the transition structure of aqueous Ge-Si bond scission by water in the GeH2(SiH3)-SiH3 cluster representing SiGe (no further explicit waters, etchant at 1 mol/L, direct path with no adduct; at this point: Ge-O forms, Ge-Si breaks and H transfer) was studied in ωB97M-V/SMD//B3LYP-D4, where its Wiberg bond order between the central Ge and the leaving Si equals 0.36, its IAO net charge q(Ge) of the central atom equals 0.50 e, its leaving-silicon IAO charge equals -0.12 e and its WBI of the forming Ge–O bond equals 0.42.
Within ωB97M-V/SMD//B3LYP-D4, INT1 for aqueous OH⁻/N(CH3)4⁺-mediated Ge–Si cleavage in Ge(OH)3–SiH3 (SiGe cluster model) (3 further explicit waters, etchant at 1 mol/L, its parts already together, associative path; at this point: adduct) is found to have a Wiberg bond order between the central Ge and the leaving Si of 0.89, an IAO net charge q(Ge) of the central atom of 1.31 e and a leaving-silicon IAO charge of 0.35 e.
the transition state in the aqueous cleavage of the Ge-Si bond of Ge(OH)-Si at a corner of a ten-atom cage cut from silicon and capped with H, as on a (111) face, with Si elsewhere (a cluster model of SiGe) by HF (3 further explicit waters, etchant at 1 mol/L, direct path with no adduct; at this point: Ge-F forms, Ge-Si breaks and 4 H transfers) was studied in ωB97M-V/SMD//B3LYP-D4, where its Wiberg bond order between the central Ge and the leaving Si equals 0.04, its IAO net charge q(Ge) of the central atom equals 0.88 e, its leaving-silicon IAO charge equals -0.24 e and its WBI of the forming Ge–F bond equals 0.60.
Within ωB97M-V/SMD//B3LYP-D4, the second TS in the oxidation of the Ge-Si linkage of the GeH2(OH)-SiH3 SiGe cluster by H2SO5 in aqueous solution (3 further explicit waters, etchant at 1 mol/L, its parts already together, multistep oxidation; at this point: Ge-O forms, Ge-Si breaks, O-O breaks and H transfer) is found to have a Wiberg bond order between the central Ge and the leaving Si of 0.70, an IAO net charge q(Ge) of the central atom of 0.52 e, a leaving-silicon IAO charge of 0.69 e and a WBI of the forming Ge–O bond of 0.14.